Simulation summary

Task: estimate the DFT (PBEsol) result for AlPd3 [Pm-3m].
Answer: volume 14.3 Å³/atom

Task: estimate the r2SCAN+rVV10 result for Al2YScN4 [Cmmm] (under 6 GPa pressure).
Answer: calculated band gap 1.16 eV